According to r2SCAN, neutral V_{Mg} in Au4Mg5Ge (space group P4/mmm) has a M_tot(with vacancy) − M_tot(pristine) of 0.00 μB.